Ti [P63/mmc], (01-14) surface, unreconstructed, vicinal to (0001)
functional: PBEsol
remark: not checked against measurements
specific surface energy: 2.2 J/m²
observed: Ti (phase not stated): mean surface energy = 1.7 J/m² (high temperature, printed temperature unit doubtful)

amorphous In-Ga-Zn oxide (In:Ga:Zn = 4:2:3), O atom (bonded to 4 In; 2.67 Å from the defect) at an O vacancy holding one H (charge -1; as H on metal; the missing O was bonded to 2 In and 2 Zn; nearest metals Zn at 1.8 Å, Zn at 1.9 Å, In at 2.1 Å, In at 2.5 Å and Zn at 3.6 Å)
functional: r2SCAN
remark: not checked against measurements; a learned potential made the glass; it may ionize in a larger cell; metals trap two of the electrons, and in HSE06 such forms are almost never as stable as charge +1; without the cell's charged background, about 0.2 eV higher per unit of positive charge; with the core hole its sign may differ
initial-state oxygen 1s core-electron binding energy minus its mean value in the film without defects: 0.27 eV
initial-state contribution to the O 1s binding energy shift, referenced to the same atom with no defect present: 0.38 eV

the gas-phase ligand exchange MoI4 + AlH(CH3)2 → MoHI3 + Al(CH3)2I
functional: ωB97X-D3(BJ)
d(Mo-I) for the reacting bond of reactant 1: 2.53 Å
Mo–I Mayer bond order in the first reactant (reacting bond): 1.28
q(Mo) (Hirshfeld, reactant 1): 0.34 e
reacting Al-H bond distance in reactant 2: 1.59 Å
Al–H Mayer bond order in the second reactant (reacting bond): 0.94
Hirshfeld atomic charge q(Al) in the second reactant: 0.55 e

α-quartz SiO2(0001) with 9.7 OH per nm², all in geminal Si(OH)2 pairs, etch step (*O)2Si(OH)2 + HF(g) + NH3(g) → (*O)SiF(OH)2 + *OH + NH3(g) (HF breaking the Si-O back bond, with NH3 as the proton's relay), 1.44 nm^2 surface supercell
functional: transition-state theory on r²SCAN+rVV10
remark: this method missed its lab check on barriers; a lower path may exist; the products lie above the transition state
log10 k_ads→TS (s⁻¹) at 25 °C, adsorbed state as reactant: -11.8
log10 k_ads→TS (s⁻¹) at 250 °C, adsorbed state as reactant: -1.8
log10 k_ads→TS (s⁻¹) at 600 °C, adsorbed state as reactant: 3.4

uncovered (110) face of molybdenum, Ta atom (bonded to 5 N, and to 4 Mo of the surface) of intact adsorbed Ta(NMe2)5, adsorption density 0.89 nm⁻²
functional: RPBE ΔSCF on r²SCAN+rVV10 geometries
remark: not checked against measurements; partly dissociated, with a bond stretched by over 18%; at best metastable, as a reacted form is lower; less sure for a transition metal in a compound
core-level Ta 4f7/2 binding-energy shift (relative to Ta bonded to 5 N in gaseous Ta(NMe2)5, after adding the adsorbate-free surface's work function): -0.93 eV

gaseous ZrCl4(AsH3), name: (arsine)tetrachlorozirconium
functional: PBE0-D3(BJ)//ωB97X-D3(BJ)
remark: not checked against measurements
VIE: 10.10 eV
AIE: 9.41 eV
EA_v: 1.10 eV
adiabatic electron affinity: 1.52 eV
vertical electron detachment energy of the anion: 1.94 eV

the gas-phase reaction Mo(MeCp)(CO)(NO) + SiH3OH → MoH(OSiH3)(MeCp)(CO)(NO), second reactant: a molecular model of a lone silanol, in its smallest model; surface modeled: silica
functional: ωB97X-D3(BJ)
entropy of reaction at 298 K and 1 bar: -178.8 J/(mol K)
ΔZPE_rxn: 0.1 kJ/mol

diamond cubic elemental silicon [Fd-3m, no. 227], substitutional Pd impurity (PdSi), electrically neutral
functional: r2SCAN
remark: rough, as its electronic state depends on the k-points; rough, as an atom is too loosely held to be harmonic
on-site force constant of Pd along the softest direction: 9.3 eV/Å²
on-site IFC of Pd (intermediate axis): 9.9 eV/Å²
Pd self-force constant along the stiffest principal axis: 15.5 eV/Å²

a-In-Ga-Zn-O (In:Ga:Zn = 2:3:1) containing an O_i defect, at a site where it rests at charge 0 as a peroxide ion, with O bonded to Ga at 1.91 Å, In at 2.13 Å, and O bonded to Zn at 2.05 Å, In at 2.25 Å, In at 2.62 Å
functional: HSE06
remark: a learned potential made the glass; not checked against measurements, and a related check on crystals missed; one site in one model
transition level (0/2-) above E_v: 1.47 eV

gaseous CoClI
functional: ωB97M-V//ωB97X-D3(BJ)
multiplicity of the most stable spin state: 4

Al(N(CH3)3) adsorbed on Rh(111) precovered with 11.9 AlF per nm², 1.01 nm² cell
functional: r²SCAN+rVV10//rev-vdW-DF2
remark: the same calculation in rev-vdW-DF2 missed its lab check on clean surfaces; the layer rearranges into a higher form than its reference, and a lower one may exist; the search may have missed a lower arrangement of the layer; the slab's lower magnetic state isn't used
formation energy w.r.t. Al(s) + CH4(g) + NH3(g) + H2(g): 3.39 eV
E_ads − E_ads(clean surface), positive if weaker: 3.39 eV

gaseous HfCl(NH3)⁻, triplet, anion of: amminechlorohafnium
functional: PBE0-D3(BJ)//ωB97X-D3(BJ)
remark: the singlet is spin-contaminated, so the true gap is probably about twice this; a ground state's spin is unsure; more diffuse functions might bind the anion more
singlet–triplet splitting ΔE_ST (singlet minus triplet, no ZPE): 0.03 eV